First-principles data

crystal	functional	remark	d(Si_ads–Ti_surf), shortest [Å]	shortest bond between an Si atom of the adsorbate and an Si atom of the surface [Å]	d(Cl_ads–Ti_surf), shortest [Å]	d(C_ads–Si_surf), shortest [Å]	d(C_ads–Ti_surf), shortest [Å]	longest chlorine-silicon bond length in the adsorbate [Å]
cyclo[CH(SiCl2)CHCHCHCH] adsorbed on Si/Ti-terminated C54-TiSi2(131) (axes a < b < c)	rev-vdW-DF2	some starts fell apart, so it may be short-lived	2.52	2.86	2.42	1.97	2.23	2.36